Computed values

compound  symmetry  system  theory  remark  result
AgScP2O7  C2  at 300 K  r2SCAN  -  upper cut-off frequency enclosing 50% of the integrated spectral thermal conductivity κ(ω) for 100 nm grains 120 cm^-1; upper cut-off frequency enclosing 90% of the integrated spectral thermal conductivity κ(ω) for 100 nm grains 414 cm^-1
monoclinic Tl2Au2Rb  C2/m  -  r2SCAN  -  magnitude of the Au quadrupole coupling constant 279 MHz; maximum gold nuclear quadrupole resonance (NQR) frequency 140 MHz
orthorhombic yttrium scandate  Ibca  substitutional Mg impurity at the Sc site (Mg_Sc), site 8b, x/a = 0.25, y/b = 0.25, z/c = 0.25  r2SCAN with HSE06 band edges  -  Franck–Condon relaxation energy on electron trapping by the 0 charge state 1.15 eV
CaVO3  C2/c  -  r2SCAN+U  -  calcium electric field gradient (EFG) asymmetry parameter 0.63; vanadium electric field gradient (EFG) asymmetry parameter 0.68
cubic GaLiK2F6  Fm-3m  F self-interstitial (F_i), growth conditions most conducive to defect formation  r2SCAN with HSE06 band edges  -  midgap formation energy 1.34 eV
tetragonal IrNi2Sc3  P4/mmm  -  r2SCAN  -  principal component of the electric field gradient at the iridium site 5.83 ×10²¹ V/m²; iridium electric field gradient (EFG) asymmetry parameter 0.00; magnitude of the Ir quadrupole coupling constant 115 MHz; maximum iridium nuclear quadrupole resonance (NQR) frequency 57.5 MHz
trigonal BeF2 (10-10) grown on orthorhombic BaSi2O5 (100)  -  -  r2SCAN+rVV10  -  ideal work of separation 0.63 J/m^2; interface dipole barrier 2.51 eV
Sr2MgP2  Cmc21  -  HSE06 + SOC  -  Seebeck coefficient Sa of the undoped material at 900 K -720 μV/K; Sb (undoped, 900 K) -209 μV/K; undoped thermopower at 900 K with ∇T along c -445 μV/K
film of Ti0.8Hf0.2O2 on GaN  -  -  r2SCAN  a learned potential made the glass  dielectric layer mass density 4.379 g/cm³; insulator ε∞ 4.513
orthorhombic FeMnSb  Pnma  -  r2SCAN + SOC  -  m_orb(Mn) for M ∥ b 0.026 Bohr magnetons; m_orb(Fe) for M ∥ b 0.071 Bohr magnetons; m_orb(Sb) for M ∥ b 0.006 Bohr magnetons; m_orb(Mn) for M ∥ [−0.46 0 1] 0.023 Bohr magnetons; m_orb(Fe) for M ∥ [−0.46 0 1] 0.067 Bohr magnetons; m_orb(Sb) for M ∥ [−0.46 0 1] 0.007 Bohr magnetons
B-niobium pentoxide  C2/c  O vacancy defect (Vac_O), 8f (0.11, 0.45, 0.97), growth conditions giving the lowest defect formation energy  r2SCAN with HSE06 band edges  further charges may be stable  midgap formation energy -1.22 eV
orthorhombic potassium hypochromate  Fmm2  -  r2SCAN+U  -  root-mean-square displacement of oxygen atoms along a at 298 K 0.127 Å; b-axis RMS displacement of O at 298 K 0.120 Å; root-mean-square displacement of oxygen along the c axis at 298 K 0.139 Å
CdZnS2  I-42d  -  r2SCAN  -  polaron-renormalized hole effective mass 1.1 m₀
tetragonal IrRh2Cr  P4/mmm  -  r2SCAN + SOC  -  orbital moment of Cr for a-axis magnetisation 0.018 Bohr magnetons
tetragonal IrCoCaB2  I-4m2  -  r2SCAN  -  magnitude of the Co quadrupole coupling constant 1.52 MHz; maximum cobalt nuclear quadrupole resonance (NQR) frequency 0.327 MHz; principal component of the electric field gradient at the iridium site 35.0 ×10²¹ V/m²; iridium electric field gradient (EFG) asymmetry parameter 0.00; magnitude of the Ir quadrupole coupling constant 690 MHz; maximum iridium nuclear quadrupole resonance (NQR) frequency 345 MHz
monoclinic CaTe2O5  P2_1/c  holes in the valence band  r2SCAN + SOC  The holes are so heavy that they may hop rather than move in bands, which the calculation assumes  Seebeck coefficient α for a doping density of 1e+21/cm³ at 300 K 109 μV/K